Simulation summary

compound; symmetry; case; method; result
hexagonal lithium iodate; -; +2% isotropic strain within the (0001) plane; MACE-MPA-0+D3(BJ) (machine-learned potential); "energy difference ΔE with respect to the unstrained lattice 3.890 meV per atom; average in-plane stress (tensile positive) 2.318 GPa"
zinc-blende gallium(III) antimonide; -; +1% isotropic strain within the (001) plane; SevenNet-l3i5 (machine-learned potential); "energy difference ΔE with respect to the unstrained lattice 0.806 meV per atom; average in-plane stress (tensile positive) 0.439 GPa"
LiHS; Pmc21; -1% uniaxial strain along [010]; MACE-MPA-0 (machine-learned potential); "energy difference ΔE with respect to the unstrained lattice 0.175 meV per atom; uniaxial stress (tension positive) -0.359 GPa"
Ta2O5; Cmmm; +1% biaxial strain in the (100) plane; DFT-PBEsol; "energy difference ΔE with respect to the unstrained lattice 4.056 meV per atom; average in-plane stress (tensile positive) 4.875 GPa"
Ge2SiN4; No. 9; +2.25% shear deformation between [010] and [001]; DFT-r2SCAN; "energy difference ΔE with respect to the unstrained lattice 1.859 meV per atom; shearing stress 2.447 GPa"
HfTaNb2N4; No. 12; uniaxially strained by -2% along [100]; PET-OMat-S (machine-learned potential); "energy difference ΔE with respect to the unstrained lattice 3.125 meV per atom; uniaxial stress (tension positive) -4.426 GPa"
MnFeNi; No. 8; uniaxially strained by -0.75% along [010]; SevenNet-0 (machine-learned potential); "energy difference ΔE with respect to the unstrained lattice 0.600 meV per atom; uniaxial stress (tension positive) -2.501 GPa"
ordered MgS0.875Se0.125; No. 156; uniaxially strained by -0.5% along [0001]; PET-OMat-S (machine-learned potential); "energy difference ΔE with respect to the unstrained lattice 0.128 meV per atom; uniaxial stress (tension positive) -0.339 GPa"